Computed values

At the r2SCAN level, an O atom (bonded to 3 In and 1 Ga; 2.88 Å from the defect) at an O vacancy (charge +2; the missing O was bonded to 3 In and 1 Ga; nearest metals Ga at 2.2 Å, In at 2.2 Å, In at 2.3 Å, In at 2.6 Å and Ga at 3.4 Å) in non-crystalline InGaZnO4 (remark: such values missed their lab check; a learned potential made the glass) shows a ¹⁷O QCC (C_Q) of 3.03 MHz and a quadrupolar asymmetry parameter ηQ of 0.75.